Task: estimate the isotropic Eliashberg theory in r2SCAN result for HoRuAsO (space group P4/nmm).
Answer: isotropic Eliashberg Tc 0.0 K

Q: What does isotropic Eliashberg theory in r2SCAN give for Ni2AlSi (space group Fm-3m)?
A: The isotropic Eliashberg Tc is 0.2 K.